Calculated properties

| Formula | Space group | Case | Method | Remark | Result |
|---|---|---|---|---|---|
| first transition state in the aqueous cleavage of the Si-O bond of Si(CH3)(OH)2-OH (a cluster model of a low-k organosilicate) by HF2⁻ | - | 3 further explicit waters, etchant at 1 mol/L, associative path; at this point: Si-F forms and H transfer | B3LYP-D4/C-PCM | - | d(Si–O) for the bond to the leaving group 1.676 Å; magnitude of the imaginary wavenumber 140 cm⁻¹; length of the forming Si–F bond 2.128 Å; attack angle relative to the bond to the leaving group 84 degrees |
| H2O2 + Ge(OH)3(SGeH3) → Ge(OH)3(OOH) + SH(GeH3) (in water) | - | in pure water, 1 M undissociated molecules, continuum solvation only | DLPNO-CCSD(T)/CBS//B3LYP-D4 plus ωB97M-V/SMD solvation | checked against only a few measurements | change in Gibbs energy on reaction at 25 °C 23.1 kJ/mol |
| Si | - | nearest-neighbor Zn_Si–Bi_Si pair, M_tot = 1 μ_B at q = 0, M_tot = 0 μ_B at q = -1 | DD-r2SCAN | from an extrapolated curve; such barriers missed their lab check, and real ones can be far lower | classical barrier for electron capture at charge state 0 (configuration-coordinate diagram) 0.92 eV |
| OH-terminated amorphous SiO2 (4.1 OH nm⁻²) | - | band of the Hf-N stretch of N bonded to two C and Hf (mixed with the rock of CH3 bonded to N; the 2nd highest in wavenumber of 3 such; one mode per cell) at the reacting site after the step O-H* + Hf(NEtMe)4 → O-Hf(NEtMe)3* + HNEtMe, computational cell 1.5 nm² in area | r2SCAN+rVV10 | such values missed their lab check in r2SCAN+rVV10; one small patch, and a learned potential made the glass; the product may have lower forms | ω_harm 534 cm⁻¹; ω_harm (D in place of H) 481 cm⁻¹ |
| H-covered InP(001)-2×2 | - | reaction In(CH3)3(g) + H* → In(CH3)2* + CH4(g) (exchange with a surface group; the molecule's C atom bonds to the surface group's H atom, and the rest of the molecule stays on the surface) at a surface P atom, one H on each dimer, 1.39 nm² cell | transition-state theory on rev-vdW-DF2//r2SCAN+rVV10 | not checked against measurements | log₁₀ of the rate of crossing the barrier from the gas, per free site, in s⁻¹, at p = 1 Torr and T = 400 °C -0.7; log₁₀ of the rate of crossing the barrier from the gas, per free site, in s⁻¹, at p = 1 Torr and T = 550 °C -0.5; log₁₀ of the rate of crossing the barrier from the gas, per free site, in s⁻¹, at p = 1 Torr and T = 700 °C -0.4; lg(k/s⁻¹), adsorbed state → TS, at 400 °C 5.6; lg(k/s⁻¹), adsorbed state → TS, at 550 °C 6.8; lg(k/s⁻¹), adsorbed state → TS, at 700 °C 7.6 |
| single nickel atom on the (100) face of copper | - | - | DFT (PBEsol) | the same calculation in r2SCAN+rVV10 missed its lab check on barriers | lowest hopping diffusion barrier 0.863 eV; energy barrier for the exchange mechanism with a surface atom 0.785 eV |
| orthorhombic YF3 | Pnma | Ge on Y's site | G0W0 from r2SCAN + r2SCAN relaxation energies | an unsure finite-size correction; the carriers may be the host's own; a charge may not be stable; the host's gap may be too narrow; not converged with the cell's size; not checked against measurements | E(2−/3−) - E_VBM 10.69 eV |
| inward migration of H at the ScSi(010) surface with Sc termination | - | axes c < a < b, 1.7 H atoms/nm², from its most stable site on the surface to that up to 2.15 Å deep | rev-vdW-DF2 | not checked against measurements | effective barrier for the overall process, ZPE not included 1.35 eV; ZPE-corrected barrier minus uncorrected barrier 0.02 eV; frequency prefactor evaluated at 300 °C 8e+12 s⁻¹ |
| isolated neutral Ne–Tc atom pair | - | lowest-energy electronic solution found, vs. two non-interacting atoms | scalar-relativistic r2SCAN | not checked against measurements; r2SCAN's free Tc atom has a configuration that isn't the lowest in CCSD(T) | interatomic potential at 2.4 Å 0.281 eV; interatomic potential at 2.6 Å 0.140 eV; interatomic potential at 2.8 Å 0.067 eV |
| bare amorphous HfO2 | - | etch step *OH + *OH → *O + H2O(g) (H2O forming from OH and a neighbouring OH; once the site has reacted with 2 HCl), 1.19 nm² cell | ωB97M-V//r2SCAN+rVV10 | not checked against measurements; a better way to the gas may need less; one patch of a glass that a learned potential made; the initial surface may have a lower form | effective barrier including desorption, defined as the largest rise from any state to a later state 2.21 eV |
| Y-substituted polar orthorhombic Hf0.5Zr0.5O2 with Y on 6.25% of cation sites, having compensating vacancies on 1.56% and uncompensated vacancies on 1.56% of its O sites | - | stress-free cell, one SQS of composition Hf15Zr15Y2O62, uniform +P to -P reversal, polar ↔ spacer layers | HSE06 on r2SCAN+rVV10 geometries | an electronic state is unsure | calculated energy band gap (at the transition state) 2.15 eV |
| wet-etch step in which aqueous OH⁻ breaks the Ge-O bond of the GeO2 cluster model Ge(OH)3-OGe(OH)3 | - | 3 extra explicit H2O, [etchant] = 1 M, associative pathway | PBE0-D3(BJ)/SMD//B3LYP-D4 | this method missed its lab check | maximum Gibbs energy rise from the reactants or any minimum to a later transition state at 25 °C 36.3 kJ/mol; log10 of the per-bond transition state theory rate in s⁻¹ at 25 °C in 1 M etchant 6.4 |
| bare ZrN(100) | - | surface Zr atom (bonded to 6 N; 2.3 Å below the surface's top heavy atom; one of 13 alike) | PBEsol ΔSCF on r2SCAN+rVV10 geometries | its lab check passed, but had no case like this | ΔBE(Zr 3d5/2) vs. the substrate peak -0.14 eV |
| pristine TiN(100) | - | reaction MoCl5 → MoCl4* + Cl* at a full inhibitor layer of thiophene (bound by thiophene → C4H3S* + ½ H2; 3.9 per nm²), 1.78 nm² of surface per supercell | r2SCAN+rVV10 | not checked against measurements | reaction energy before product desorption, relative to the separated reactants -1.96 eV |
| thermal CoSi2 ALD on Si-terminated CoSi2(111) with the cobalt amidinate Co(iPr-amd)2 as precursor and SiH4 as the subsequent co-reactant | - | doses: 10 Pa for 2 s then 100 Pa for 10 s, with 5 s purges, iPr-amd: N,N'-diisopropylacetamidinate | a mean-field microkinetic model on rev-vdW-DF2 (worse than guessing on published processes) | this model missed its lab check; growth from the precursor alone may be false; the precursor already loosens a ligand as it lands; the model has no sink for the precursor's carbon, so any that stays limits growth; saturation is unsure, as dense layers rebuild the surface; unlimited, CVD-like growth from an endless supply of gas, with solid C favoured | net growth per cycle (GPC) of Co at 300 °C 1.9 atoms/nm²; net growth per cycle (GPC) of Si at 300 °C 3.9 atoms/nm² |
| SiHCl3 over Ru(0001) partly covered by a (2×2) O adlayer of one-quarter monolayer in hcp threefold hollows | - | coverage 0.99 per nm², reacted: split into SiCl2 (on O and Ru), H (on Ru) and Cl (on Ru), 1 Si-H and 1 Si-Cl bonds opened | r2SCAN+rVV10 | - | shortest adsorbate–surface Cl–Ru distance 2.47 Å; shortest adsorbate–surface Si–Ru distance 2.38 Å; shortest adsorbate–surface H–Ru distance 1.81 Å; shortest adsorbate–surface Si–O distance 1.61 Å |